Calculated properties

When an O atom (neighbours Ga at 1.86 Å (which has 4 O), Ga at 1.94 Å (4 O), Zn at 2.07 Å (5 O), In at 2.35 Å (6 O); 3.4 Å from the defect) at an O vacancy holding one H (charge -1; as H on metal; the missing O was bonded to 1 In and 2 Ga; nearest metals In at 1.8 Å, Ga at 1.8 Å, Ga at 2.4 Å, Ga at 3.2 Å and Ga at 3.3 Å) in amorphous indium gallium zinc oxide with an atomic ratio of In:Ga:Zn = 1:4:1 is calculated with LAK ΔSCF on r2SCAN geometries (remark: not checked against measurements; a learned potential made the glass; metals trap two of the electrons, and in HSE06 such forms are almost never as stable as charge +1; without the cell's charged background, about 0.2 eV higher per unit of positive charge), the ΔE_B(O 1s) with respect to the pristine-film O average is -0.05 eV. When Cu on Si's site near the interface of pseudomorphic Si0.75Ge0.25 on Si(001) (2.0 Å into the Si from interface 1, at a site bonded to 4 Si) is calculated with DFT-r2SCAN (remark: one site in one model; shallow levels aren't counted), the preferred charge state in the p-type limit (Fermi level at the Si0.75Ge0.25 VBM) is 0.00 e and the q(E_F = E_CBM), Si0.75Ge0.25 is -2 e. We ran RPBE//rev-vdW-DF2 on CH3 adsorbed on Ru/Si-terminated CsCl-type RuSi(110) precovered with 2.1 tmm per nm² (0.97 nm² cell, tmm: trimethylenemethane) (remark: the same calculation in rev-vdW-DF2 missed its lab check on clean surfaces) and found that its energy of adsorption (negative = exothermic) is -1.34 eV and its shift in adsorption energy vs. the clean surface (positive if weaker) is 0.00 eV. When an O atom (bonded to 2 In and 1 Zn; 3.23 Å from the defect) at interstitial H (charge -1; as H on metal; nearest metals In at 1.8 Å, Zn at 2.2 Å, Zn at 2.5 Å, In at 2.7 Å and In at 3.0 Å) in amorphous In-Zn-O with In:Zn = 2:1 is calculated with DFT-r2SCAN (remark: such values missed their lab check; a learned potential made the glass; usually not the lowest form at this charge; includes a lasting rearrangement of the glass), the ¹⁷O quadrupolar coupling constant C_Q is 5.10 MHz and the quadrupolar asymmetry is 0.53. When CH3CH2OH* → CH3CHOH* + H* on Rh(111) with 2.5 Me-amd per nm² (1.57 nm² cell, Me-amd: N,N'-dimethylacetamidinate) is calculated with rev-vdW-DF2 (remark: this method missed its lab check on clean surfaces' barriers), the intrinsic activation energy of the surface step, from the adsorbed reactant is 0.79 eV and the E_a,rev (from separately adsorbed products) is 0.80 eV. When a potassium-for-cadmium substitution (K_Cd) in zinc-blende cadmium sulfide is calculated with r2SCAN with HSE06 band edges + a polaron self-interaction correction (remark: a charge may not be stable; this method missed its lab check on levels), the 0–0 transition energy for electron capture starting from charge state 0 is 1.38 eV, the reorganization energy for electron capture by the q = 0 defect is 0.49 eV, the average phonon energy for electron capture in charge state 0 is 19 meV, the classical barrier for electron capture by multiphonon emission at a center of charge 0 is 0.40 eV and the emission bandwidth at 300 K for electron capture by a center of charge 0 is 0.38 eV. When a pair made of a silicon-for-hafnium substitution and an oxygen interstitial (Si_Hf–O_i) in ferroelectric orthorhombic hafnium oxide (charge 0, C1 symmetry, local vibrational mode: the only one, mainly a stretch of O-O) is calculated with DFT-r2SCAN (remark: its lab check passed, but had no case like this; the structure may be metastable in r2SCAN), the ν_harm(¹⁸O) − ν_harm(¹⁶O) for isotopic substitution of the defect O is -30.5 cm-1 and the harmonic ¹⁶O → ¹⁸O isotope shift for an O atom 1.43 Å from the defect O atom is -25.4 cm-1. When Zn substituted at the Ni position in non-crystalline Ni60Nb40 (mean over sites) is calculated with PBEsol on r2SCAN geometries (remark: the same calculation in r2SCAN missed its lab check; a learned potential made the glass; only 2 sites gave a value; sites were chosen for an easy hop of the host's atom), the difference in vacancy-mediated diffusion activation energy from Ni self-diffusion, taken as barrier difference less vacancy binding energy is -0.30 eV. We ran LAK on r2SCAN geometries on an In atom (bonded to 5 O at 2.05 to 2.34 Å) in amorphous indium gallium zinc oxide with an atomic ratio of In:Ga:Zn = 1:3:2 (defect-free, quenched sample 6) (remark: such values missed their lab check, which had only other elements; a learned potential made the glass) and found that its C_Q(¹¹⁵In) is -247 MHz. We ran ωB97X-D3(BJ) on the product complex (PC) for the ligand exchange AlH2F(g) + SiH4(g) → AlH3(g) + SiH3F(g) (singlet) and found that its molar entropy at 298 K and 1 bar referenced to the isolated reactants is -122.7 J/(mol K) and its Hirshfeld partial charge summed over the first reactant's atoms is -0.12 e. We ran CCSD(T)//ωB97X-D3(BJ) on the gas-phase protolysis MoBr4 + HCOOH → Mo(HCOO)Br3 + HBr (remark: the same calculation in ωB97M-V missed its lab check on transition metals' reaction enthalpies) and found that its Δ_rH(298 K) is 19.1 kJ mol⁻¹. When nickel monoaluminide (NiAl) in Pm-3m (under a constant hydrostatic tension of 2 GPa, in shear on (110) along [001], other stresses relaxed, stress and strain counted from the hydrostatic state) is calculated with DFT-r2SCAN (remark: not checked against measurements; in r2SCAN an instability sets in before the peak), the ideal shear strength (first maximum of the true stress) is 17.9 GPa and the engineering shear strain at peak shear stress is 24.5 %. We ran DFT-PBEsol on Sn substituting for Cu at the coincidence interface of Al-terminated θ-CuAl2(001) with TiN(001) (one solute atom per 0.72 nm², matched at 1:4 surface cells, rotated by 0°, TiN strained by 0.3% and 0.3%) (remark: the same calculation in r2SCAN missed its lab check; an idealized interface, with no sites tried inside the TiN) and found that its Rice-Wang change in work of separation per solute atom, solute on the TiN fracture surface (negative if embrittling) is -0.30 eV. We ran r2SCAN+rVV10 on polar orthorhombic (Pca21) HfO2 with Sn on 6.25% of the cation sites (clamped to the polar phase's (111) plane at -2% biaxial strain, in its own lowest orientation, one quasi-random Hf30Sn2O64 cell) and found that its effective number of nearest neighbors of Sn is 6.7, its average first-shell bond length of Sn is 2.108 Å, its effective number of nearest neighbors of Hf is 6.8, its average first-shell bond length of Hf is 2.117 Å, its effective number of nearest neighbors of O is 3.4 and its average first-shell bond length of O is 2.115 Å. When the etch step F2(g) → 2 F (near the surface, with no covalent bond to it), with none of the surface's bonds parted, where those two aren't free atoms, but lie 1.9 Å apart as the molecule's anion (the first reaction of F2 near the C-C dimer bond of (*C)2(*CH)CH) on diamond(100)-(2×1), with one H on each dimer atom (1.01 nm² cell) is calculated with r2SCAN+rVV10 (remark: not checked against measurements; the gas has taken charge in one state, which semilocal DFT tends to put too low), the reaction energy with the separated reactants as the zero of energy is -0.42 eV. When an O atom (bonded to 2 Ga and 1 Zn at 1.80 to 2.10 Å) (the higher in coupling of 2 such) in amorphous Ga-Zn-O with Ga:Zn = 2:1 (defect-free, quenched sample 7) is calculated with LAK on r2SCAN geometries (remark: such values missed their lab check; a learned potential made the glass), the ¹⁷O quadrupolar coupling constant C_Q is 4.74 MHz. When a Si atom (bonded to 4 O at 1.62 to 1.63 Å; 3.0 Å into the amorphous SiO2 from the electrode's outer plane) in a stack of amorphous SiO2 MIM capacitor with Pt(111) electrodes is calculated with LAK ΔSCF on r2SCAN geometries (remark: atoms' shifts narrowly missed their lab check; one small model of the interface; the stack has a lower, rebuilt form; the oxide's binding energies are probably too high), the Si 2p BE (vs. E_F, calibrated to one measured line) is 102.44 eV. We ran r2SCAN+rVV10 on the reaction Zn(C2H5)2(g) + NH2* → NH(ZnC2H5)* + C2H6(g) (exchange with a surface group; the two bonds swap partners) at a surface Ga atom on otherwise H-covered GaN(0001) (H on three top atoms in four, a neighbouring Ga bears H, 1.05 nm² cell) (remark: the saddle covers only a later part of the step; the surface rearranged as it relaxed) and found that its ΔZPE of the activation barrier, relative to the path's initial state is -0.15 eV and its ZPE(TS) − ZPE(separated reactants) is -0.09 eV. We ran r2SCAN+rVV10 on a cerium-for-molybdenum substitution (Ce_Mo) in 2H-molybdenum diselenide in P63/mmc and found that its Bader charge of the Ce atom in charge state -1 is 1.53 e and its Bader charge of the Ce atom in charge state -2 is 1.50 e. When CH3CHOH* on Cl-precovered Mo(110), 8.9 Cl nm⁻² (1.12 nm² cell) is calculated with rev-vdW-DF2 (remark: this method missed its lab check on clean surfaces; the layer rearranges into a higher form than its reference, and a lower one may exist; an adsorbed state may be short-lived), the ΔE_f (vs. CH4(g), H2O(g), H2(g)) is 2.86 eV and the shift in adsorption energy vs. the clean surface (positive if weaker) is 1.88 eV. We ran PBE0-D3(BJ) on r2SCAN+rVV10 geometries on the reaction Si-Si + HBr → Si-Br + H-Si of one molecule with one Si-Si bond in a-SiC:H (42 at.% H, Si40C44H60) (at one 2.39 Å bond picked for a low transition state, for a low product and as typical, with the attacked Si bonded to 2 C and 2 Si, and the leaving Si to 1 H, 2 C and 1 Si at angles of 98°, 116° and 116° to the bond) (remark: not checked against measurements; the glass is a bond-switching model) and found that its relative energy ΔE of the reactant complex (free gas + empty glass = 0) is 0.21 eV. We ran optB88-vdW//rev-vdW-DF2 on AlI4 on Al/Cu-terminated η2-CuAl(001) (axis setting b < c < a) (remark: the same calculation in rev-vdW-DF2 missed its lab check; some starts fell apart, so it may be short-lived) and found that its formation energy (reference species: Al(s), HI(g), H2(g)) is -7.45 eV. We ran CCSD(T)//ωB97X-D3(BJ) on the CO⁺ + Ru(CO)2(NH3) + 2e⁻ fragmentation channel of gas-phase Ru(CO)3(NH3) under electron impact (remark: not checked against measurements; some of this molecule's thresholds have a large triples correction) and found that its 0 K thermochemical limit for the reaction is 15.58 eV. We ran RPBE//r2SCAN+rVV10 on the etch reaction CoF2(s) + HCl(g) → CoFCl(g) + HF(g) of crystalline CoF2 in P42/mnm (remark: only r2SCAN+rVV10 has a lab check's verdict) and found that its overall reaction energy, normalized per atom removed is 1.04 eV.